DFT results

DFT-PBEsol gives AlLiCs2Cl6 (No. 225) (+2.25% biaxial strain parallel to (111)) (remark: without LO-TO splitting) a highest optical phonon frequency at Γ of 331 cm-1.